At the PET-OMAD-S (machine-learned potential) level, Hg1 P2 Rb4 [R-3m, no. 166] shows an elastic tensor component C44 of 4.25 GPa, a ν (Hill average) of 0.311, a longitudinal sound velocity vl (polycrystalline) of 2.580 km/s, a polycrystalline shear wave velocity of 1.351 km/s and an elastic Debye temperature θD of 132.9 K.
According to PET-OMat-S (machine-learned potential), Ca1 Co1 O6 Pt1 [P312, no. 149] (remark: without LO-TO splitting) has a highest-frequency Γ mode without LO–TO splitting of 625 cm^-1.
According to PBEsol, In1 O8 Sc1 W2 [P-3m1, no. 164] has an electron band mass of 1.17 mₑ.
According to LDA, Rb2 S2 Te1 [Cmc21, no. 36] (+3% biaxial strain parallel to (001)) has a theoretical direct gap Eg,dir of 0.986 eV.
According to MACE-MPA-0 (machine-learned potential), Ge1 Ti1 Zr1 [P-62m, no. 189] has an elastic tensor component C44 of 103.8 GPa, a ν (Hill average) of 0.264, a longitudinal sound velocity vl (polycrystalline) of 6.140 km/s, a polycrystalline shear wave velocity of 3.477 km/s and an elastic Debye temperature θD of 439.3 K.
According to SevenNet-0 (machine-learned potential), Au1 Ga1 La1 Zn2 [F222, no. 22] has a highest phonon frequency at q = 0 for the cell used in the calculation of 197.3 cm^-1.
At the r2SCAN level, ordered ZnSe0.125Te0.875 [P3m1, no. 156] (-3% biaxial strain parallel to (10-10)) shows a frequency of the lowest Γ-point optical mode (negative values denote imaginary frequencies) of 19.97 cm^-1.
At the HSE06 level, half-Heusler VCoGe shows a theoretical energy band gap of 1.6 eV.
According to optPBE-vdW, S1 Se5 Zr3 [P3m1, no. 156] has an atomic volume of 26 Å³/atom.
According to PBEsol, Cu1 Ir2 Sc4 [R-3m, no. 166] has an elastic tensor component C33 of 176.2 GPa, an elastic tensor component C44 of 51.10 GPa, a ν (Hill average) of 0.342, a longitudinal sound velocity vl (polycrystalline) of 4.707 km/s, a polycrystalline shear wave velocity of 2.306 km/s and an elastic Debye temperature θD of 293.1 K.
According to HSE06, Mg3 Pb4 Se2 Te5 [R3m, no. 160] has an electron band mass of 0.63 mₑ.
At the PBEsol level, F6 Ge1 Sr1 [Fm-3m, no. 225] shows an electron band mass of 0.66 mₑ.
At the PBEsol level, Ga2 S8 Zn5 [I-4m2, no. 119] shows a static εr of 10.
At the PBEsol level, Pd2 V1 Zn1 [Fmmm, no. 69] shows a cell length a of 5.486 Å, a b of 5.492 Å, a c-axis length of 7.371 Å, a mass density of 9.846 g/cm3 and an avg. NN distance rNN of 2.676 Å.
According to LDA, Ga2 S2 Se1 [Cc, no. 9] has an atomic volume of 22 Å³/atom.
According to r2SCAN, Al2 F4 V1 [I4/mmm, no. 139] (remark: without LO-TO splitting) has a highest-frequency Γ mode without LO–TO splitting of 657 cm^-1.